Task: estimate the r²SCAN+rVV10 result for AgRb2Br3Cl [Amm2].
Answer: effective mass of electrons 2.90 mₑ